Computed values

Cl diffusing along the Σ11 (113)[1-10] STGB of fcc Cu | r²SCAN (remark: this method missed its lab check) | E_seg relative to the most stable bulk Cu site (negative = bound) -0.50 eV
interphase-boundary diffusion of Mg along coincidence-matched Cu(111)/Ta-terminated WC-prototype TaN(0001), domain-matched at 4:3 surface unit cells, 30° twist, TaN carrying strains of -0.6% and -0.6% | GGA-PBEsol (remark: the same calculation in r2SCAN missed its lab check; an idealized interface) | E_seg relative to the most stable bulk Cu site (negative = bound) -0.03 eV